DFT results

Formula; Space group; Functional; Cell volume per atom [Å³/atom]
Cu3FePdO8; R3m, no. 160; DFT (r2SCAN); 11